Computed values

(101) face of alpha-cristobalite SiO2 with 2.4 O-bound trimethylsilyl groups and 2.4 OH groups per square nanometre, C atom (in a molecule with no bond to the surface; bonded to 3 H and Hf) of intact adsorbed Hf(MeCp)2Me(OMe), coverage 0.61 × 10¹⁴ cm⁻² by PBEsol ΔSCF on r²SCAN+rVV10 geometries (remark: not checked against measurements; one of several forms of this termination) => core-level C 1s binding-energy shift (relative to C bonded to 3 H and Hf in gaseous Hf(MeCp)2Me(OMe)) -0.74 eV
monoclinic HfO2 with a fluorinated (001) face carrying bridging fluorine at an areal density of 7.6 nm⁻², C atom (bonded to 3 H and N; one of 2 alike) of intact adsorbed HNMe2, coverage 0.95 × 10¹⁴ cm⁻² by HSE06 ΔSCF on r²SCAN+rVV10 geometries (remark: not checked against measurements; one of several forms of this termination; the surface is metastable, as it has a lower form) => C 1s core-level shift (CLS) vs. C bonded to 3 H and N in gas-phase HNMe2 0.10 eV